Simulation summary

Formula & System & Method & Remark & Result \\
\hline
Ir(211) with adsorbed CH2CC(O)CHCCC & - & rev-vdW-DF2 & - & net Bader charge on the adsorbate -0.91 e; work function change on adsorption (one adsorbate per 1.09 nm²) 0.25 eV; highest harmonic wavenumber of the adsorbate 3099 cm-1 \\
pyrrole adsorbed on amorphous SiO2 with 2.1 OSiMe3 and 2.1 OH per nm² & molecular adsorption, coverage 0.69 nm⁻² & r2SCAN+rVV10 & distant slab atoms move, so it may depend on the cell's size; one small patch, and a learned potential made the glass; the surface is metastable, as it has a lower form & net Bader charge on the adsorbate 0.01 e; vacuum level shift on adsorption 0.24 eV \\
CH3C(C)O adsorbed on Ru(10-15) & - & rev-vdW-DF2 & - & net Bader charge on the adsorbate -0.90 e; work function change on adsorption (one adsorbate per 1.35 nm²) -0.17 eV; highest harmonic wavenumber of the adsorbate 3025 cm-1 \\
NMe3 adsorbed on bare Si(100), with buckled dimers (p(2×2)) & molecular adsorption, coverage 0.85 nm⁻² & r2SCAN+rVV10 & - & net Bader charge on the adsorbate -0.04 e; vacuum level shift on adsorption -1.18 eV \\
Rh(cyclo[CCHCHCHCH])(C2H4)2* on the Rh(211) surface & - & rev-vdW-DF2 & - & net Bader charge on the adsorbate -0.29 e; work function change on adsorption (one adsorbate per 1.78 nm²) -0.67 eV; highest harmonic wavenumber of the adsorbate 3106 cm-1 \\
F* on Mo(321) with 5.4 pre-adsorbed F* per nm² & supercell area of 1.11 nm² & rev-vdW-DF2 & - & net Bader charge on the adsorbate -0.72 e; work function change on adsorption 0.01 eV; highest harmonic wavenumber of the adsorbate 373 cm-1 \\